Calculated properties

With GGA-PBEsol, we obtain for Co7Nb2 (C2/m, monoclinic) (pressure: 15 GPa) a volume of 11.0 Å³ per atom. Calculations on MgFeIr2 (Fm-3m) with GGA-PBEsol yield a net magnetic moment of 1.01 μB per atom. Calculations on GeLi2S4Sn (Cm, monoclinic) (-1.5% (100) biaxial strain, out-of-plane dimension fixed) with SCAN+rVV10 yield a calculated smallest direct gap of 2.408 eV. With rev-vdW-DF2, we obtain for Bi2Te3 (P-3m1, trigonal) (+2% (0001) biaxial strain, out-of-plane dimension fixed) a mean electron effective mass of 0.11 electron masses. Experiment gives unstrained Bi2Te3 (tetradymite, R-3m) an electron mass of 0.58 m_e (density-of-states). With r²SCAN, we obtain for RhNi3Cu4 (I4/mmm) (at 15 GPa) a change in volume of -6.340 %. With HSE06, we obtain for CSi8Sn (R3m, rhombohedral) (uniaxial strain ∥ [11-20]: -0.8%) a volume of 19.3 Å³ per atom. Calculations on AuH6LiRb2 (I4/mmm, tetragonal) with r²SCAN yield a hole mass (harmonic mean over directions) of 0.875 m_e, a shear modulus (Hill average) of 11.62 GPa, a Young's modulus (Hill average) of 27.87 GPa, an elastic constant C11 of 31.48 GPa and an elastic constant C12 of 5.58 GPa. With mBEEF, we obtain for B2 CoFe (Pm-3m) a net magnetic moment of 2.39 μB per atom. In the lab, it shows a saturation moment per atom of 2.5 μB (ordered CsCl type, 298 K, atomically ordered, approximate value). With PET-OMat-S (machine-learned potential), we obtain for BiMgSc (P4/nmm, tetragonal) a bulk modulus of 41 GPa. With revPBE0, we obtain for Cs2PbZn2S4 (C2/m) (+1.6% biaxial strain in the (001) plane) a calculated smallest direct gap of 3.298 eV and a median energy of the optical transitions of 7.022 eV. With GGA-PBEsol, we obtain for Co2GaV (P4/mmm, tetragonal) (P4/mmm-type order, 67% pairs of dissimilar atoms) a density of states within about 0.4 eV of the Fermi level of 1.004 states/eV per atom, a spin polarisation near the Fermi level of 40.75 %, a largest spin moment on one atom of 0.722 μB and an energy relative to the Fm-3m order of 108.1 meV/atom. Calculations on Ag2Sn5 (C2/m, monoclinic) with OFR2 (remark: doubtful: it includes the strain energy of another functional's geometry) yield a formation energy of 0.13 eV per atom.